| formula | case | method | remark | result |
|---|---|---|---|---|
| a-HfO2 with an OH site density of 6.7 sites/nm² | reaction [C6H6N]* + InMe3 → Me* + [C6H6N]InMe2 (InMe3 = trimethylindium) at a full inhibitor layer of aniline (bound by aniline + OH* → C6H6N* + H2O; 4.2 per nm²), less one molecule per cell,, 1.19 nm² periodic slab, gas held at 10 Pa | transition-state theory on r²SCAN+rVV10 | not checked against measurements; from a constrained structure, not a true saddle; one patch of a glass that a learned potential made; the products lie above the transition state; with estimated vibrations | lg(A/s⁻¹) for the forward reaction of the adsorbed reactant, T = 250 °C 9.6; log10 of the forward rate constant from the adsorbed state (s⁻¹) at 250 °C 0.1 |
| clean Cu(111) | reaction C3H7O* → C3H7* + O* at a full inhibitor layer of isopropanol (bound by iPrOH → C3H7O* + ½ H2; 3.4 per nm²), slab cell with a surface area of 1.48 nm² | RPBE//r²SCAN+rVV10 | r2SCAN+rVV10 missed its lab check on layers' densities and losses; the products may lie far above their lowest places | reaction energy with products adsorbed 1.63 eV |